Computed values

Q: What does rev-vdW-DF2 give for Bi$_{3}$GeSbTe$_{7}$ (space group P3m1) (at p = 1 GPa)?
A: The hole mass (harmonic mean over directions) is 0.054 m_e.

Task: estimate the r2SCAN result for ordered Sn$_{0.1}$Si$_{0.4}$Ge$_{0.5}$ (space group I$\bar{4}$) (uniaxial [001] strain of +1.6%).
Answer: hole mass (harmonic mean over directions) 0.137 m_e, energy relative to the unstrained cell 1.896 meV/atom and uniaxial stress, positive in tension 1.776 GPa

Q: What does LDA give for AlGa$_{2}$In$_{3}$N$_{6}$ (space group P31m)?
A: The hole mass (harmonic mean over directions) is 0.263 m_e.

Task: estimate the LDA result for BiO$_{6}$Pb$_{2}$Ta (space group Amm2).
Answer: hole mass (harmonic mean over directions) 0.680 m_e

Task: estimate the PBEsol result for ZnCd5Se5Te (space group Cm).
Answer: hole mass (harmonic mean over directions) 0.134 m_e

Task: estimate the PBEsol result for gallium arsenide (space group F$\bar{4}$3m) (at the lattice parameters of GaP).
Answer: hole mass (harmonic mean over directions) 0.125 m_e
Experiment gives unstrained GaAs (F-43m) a hole mass of 0.5 m_e (averaged).

Task: estimate the r2SCAN result for ordered MgS$_{0.5}$Se$_{0.5}$ (space group P4/mmm).
Answer: hole mass (harmonic mean over directions) 0.458 m_e

Task: estimate the GLLB-SC result for MgTa2O6 (space group P42/mnm) (at 8 GPa).
Answer: hole mass (harmonic mean over directions) 2.150 m_e

Q: What does PBEsol give for ordered Hf$_{0.5}$Ti$_{0.5}$S$_{2}$ (space group P$\bar{4}$m2) (remark: doubtful: the gap is so narrow that the bands may be inverted)?
A: The hole mass (harmonic mean over directions) is 0.234 m_e.

Q: What does WC give for YAlZrO5 (space group Amm2) (at 6 GPa)?
A: The hole mass (harmonic mean over directions) is 1.918 m_e.

Task: estimate the LDA result for Sr2BiTaO6 (space group Amm2).
Answer: hole mass (harmonic mean over directions) 1.909 m_e

Q: What does SCAN give for PtZnO2 (space group P4/nmm)?
A: The hole mass (harmonic mean over directions) is 1.592 m_e.